First-principles data

r²SCAN+rVV10 gives a C atom (in a molecule with no bond to the surface; bonded to 3 C and Ru; one of 2 alike) of intact adsorbed Ru(EtCp)2 on β-Si3N4(0001) (6.0 NH2/nm², 6.0 NH/nm²) (surface concentration Γ = 0.67 nm⁻²) a min. C-C bond distance of 1.43 Å, a length of the longest carbon–carbon bond of 1.49 Å, a r(C-Ru) of 2.18 Å and a z − z(top heavy atom of the adsorbate-free surface) of 3.5 Å.